formula; system; functional; remark; quadrupole coupling C_Q of ⁶⁷Zn [MHz]
InGaZnO4 (amorphous, low density, 5.53 g/cm³); "Zn atom (bonded to 4 O and 1 H; to 4 O without the defect; 2.19 Å from the defect) at interstitial H (charge -1; as H on metal; nearest metals Zn at 1.7 Å, Ga at 1.8 Å, Zn at 2.2 Å, Ga at 2.9 Å and Ga at 3.1 Å)"; LAK on r²SCAN geometries; "such values missed their lab check; a learned potential made the glass; usually not the lowest form at this charge"; 9.3